Computed values

Cu3AgZn2Si2S8 (space group C2) by r²SCAN → enthalpy of mixing ΔH_mix from the I-4 end members Cu2ZnSiS4 and Ag2ZnSiS4 19.13 meV/atom
CuAgZnSiS4 (space group I-4) by PET-MAD-S 1.6+D3(BJ) (machine-learned potential) → enthalpy of mixing ΔH_mix from the I-4 end members Cu2ZnSiS4 and Ag2ZnSiS4 -1.754 meV/atom